Within LAK on r²SCAN geometries, an O atom (bonded to 1 In, 1 Ga and 1 Zn at 1.80 to 2.10 Å) in amorphous InGaZnO4 of low density (4.75 g/cm³) (defect-free, quenched sample 4) (remark: such values missed their lab check; a learned potential made the glass) is found to have a quadrupole coupling C_Q of ¹⁷O of 4.23 MHz.

P on N's site next to interstitial H in wurtzite GaN (P63mc) (charge +1, Cs symmetry, local vibrational mode: the 4th highest of 6 found about its light atoms, in a phonon gap) was studied in r2SCAN (remark: the structure may be metastable in r2SCAN), where its share of the mode's kinetic energy (on the defect's H) equals 0.35, its share of the mode's kinetic energy (on an N 1.02 Å from the defect's H) equals 0.31, its share of the mode's kinetic energy (on a nearby P) equals 0.10, its share of the mode's kinetic energy (on a nearby Ga) equals 0.07, its share of the mode's kinetic energy (on a Ga 1.88 Å from the defect's H) equals 0.02 and its angle of the motion from the c axis (for the defect's H) equals 90 degrees.

the gas-phase reaction PdCp(allyl) + H2 → PdCpH + propene was studied in CCSD(T)//PBE0-D3(BJ) (remark: not checked against measurements; the saddle lies below the separated products; oxidative addition wasn't searched), where its activation enthalpy at 298 K (one step, from separated reactants) equals 132.8 kJ/mol.

the silylation channel of the gas-phase RhCl(CO)$_2$ + Si$_2$H$_6$ reaction leading to Rh(SiH$_3$)(CO)$_2$ + SiH$_3$Cl was studied in r²SCAN-D4//ωB97X-D3(BJ) (remark: not checked against measurements), where its reaction enthalpy at 298 K equals -48.4 kJ/mol.

A surface Ni atom (bonded to 4 Si, and to C of the adsorbate; 0.3 Å above the adsorbate-free surface's top heavy atom) beside reacted Ni(CO)4 (split into C3NiO3 (on Ni and Si) and CO (on Ni)) on bare NiSi(010), in the setting Pnma, whose b is the shortest axis (coverage 0.89 per nm²) was studied in r²SCAN on r²SCAN+rVV10 geometries (remark: the thin slab distorts; the surface is metastable, as it has a lower form; other products may be lower), where its Bader charge of Ni (ground state) equals -0.25 e and its Bader charge of Ni (with the core hole, counting its charge) equals 0.05 e.

the reaction MoCl4* → MoCl3* + Cl* on Mo(110) was studied in harmonic transition-state theory on rev-vdW-DF2 (remark: this method missed its lab check on barriers; the barrier may be too low, as DFT didn't follow the whole path; it probably has a faster way to split), where its log10 of the forward rate constant in s⁻¹ (200 °C) equals 10.5, its log10 of the forward rate constant in s⁻¹ (300 °C) equals 11.0, its log10 of the forward rate constant in s⁻¹ (400 °C) equals 11.2, its log10 of the backward rate constant in s⁻¹ (300 °C, per site at unit coverages) equals 13.1 and its log10 of the reaction probability per collision from the gas (300 °C) equals 0.0.

Within r2SCAN, antipolar o-ZrO$_2$ (Pbca) with 6.25% Be cation substitution compensated by 3.12% vacancies on the O sublattice (unstressed, disorder represented by a single Zr$_{30}$Be$_2$O$_{62}$ quasirandom cell) (remark: not checked against measurements) is found to have a shortest edge of the pseudocubic cell of 5.064 Å, a middle edge of the pseudocubic cell of 5.116 Å and a longest edge of the pseudocubic cell of 5.236 Å.

Ta(HCl)(NH$_2$)(ads) on nitrogen-terminated ε-TaN(10-11) was studied in rev-vdW-DF2 (remark: this method missed its lab check; some starts fell apart, so it may be short-lived), where its formation energy (against Ta(s), HCl(g), NH3(g) and H2(g)) equals -1.13 eV.